DFT results

We ran CCSD(T)//ωB97X-D3(BJ) on the homogeneous gas reaction in which SiH₃N(CH₃)₂ and Al(CH₃)₂Cl swap ligands to yield SiH₂ClN(CH₃)₂ and AlH(CH₃)₂ (remark: not checked against measurements) and found that its heat of reaction ΔH at 298 K is 60.2 kJ/mol. We ran r²SCAN+rVV10//rev-vdW-DF2 on the reaction Ni(tmeda)Cl2* + Si* → Ni(tmeda)Cl* + SiCl* on Si-terminated NiSi2(111) (tmeda: tetramethylethylenediamine) (remark: the same calculation in rev-vdW-DF2 missed its lab check; further bonds break past the saddle) and found that its activation energy relative to the separately adsorbed reactants is 0.69 eV. When the gas-phase dissociative electron attachment e⁻ + iPr → C3H6 + H⁻ (parent molecule: isopropyl radical) is calculated with B2GP-PLYP-D3(BJ)//ωB97X-D3(BJ) (remark: not checked against measurements), the thermochemical threshold Eth(0 K) is 1.01 eV. We ran ωB97M-V/SMD//B3LYP-D4 on the second transition state in the aqueous cleavage of the Ge-Si bond of Ge(OSiH3)2(SiH3)-SiH3 (a cluster model of SiGe under its native oxide) by HF (3 further explicit waters, etchant at 1 mol/L, associative path; at this point: Ge-Si breaks and H transfer) and found that its Ge–Si(leaving group) Wiberg bond index is 0.17, its IAO net charge q(Ge) of the central atom is 1.30 e and its IAO charge on the leaving Si is -0.20 e.